When V3Fe in Pm-3n is calculated with PBEsol, the ν<sub>H</sub> is 0.308, the longitudinal sound speed in the polycrystalline material is 7.201 km/s, the shear sound speed (polycrystalline) is 3.794 km/s and the θ<sub>D</sub>^el is 550.3 K.
We ran rVV10 on CdAsI in P2<sub>1</sub>/m (same cell size and shape as CdSbI) and found that its incompressibility is 7 GPa.
When Li6UO6 in R-3m (+3% biaxial strain in the (0001) plane, other dimensions held) is calculated with PBEsol+U+SOC, the m<sub>h</sub>* (harmonic average over directions) is 2.548 m0, the strain energy is 12.38 meV/atom and the mean in-plane stress (negative in compression) is 5.467 GPa.
We ran PBEsol on Co<sub>3</sub>Al<sub>3</sub>Ti<sub>2</sub> in R-3m and found that its min. optical phonon freq. at Γ (imag. as negative) is 123.8 1/cm.